* AgScS₂ (space group P3m1, No. 156): the study of doping limits (r2SCAN, against HSE06's band edges) CBM energy minus n-type Fermi-level pinning energy 1.29 eV